First-principles data

At the optB88-vdW level, Re1 S3 Se1 Sn1 (P3m1) (under biaxial strain of +1.5% in the (0001) plane) shows a density of states within about 0.4 eV of the Fermi energy of 0.398 states/eV per atom, an elastic strain energy of 5.457 meV/atom and an avg. in-plane stress (+ = tension) of 2.839 GPa.
According to TPSS, D03 Fe₃Ga (nonmagnetic calculation) has a density of states within about 0.4 eV of the Fermi energy of 1.837 states/eV per atom.
At the PBEsol level, Ge3 Si7 V1 W4 (Cm) shows a density of states within about 0.4 eV of the Fermi energy of 0.247 states/eV per atom.
At the PBE level, Hf3 N6 Ti1 Zr2 (Cm) shows a density of states within about 0.4 eV of the Fermi energy of 0.352 states/eV per atom.